First-principles data

Task: estimate the r2SCAN result for the nickel–scandium anti-site defect pair in ScNiP (Pnma) (charge: 0).
Answer: energy to exchange two nearby atoms 3.83 eV

Task: estimate the r²SCAN+rVV10 result for a platinum dibismuthide(001) slab (Pbca) (Bi termination above Pt).
Answer: surface energy 0.82 J/m²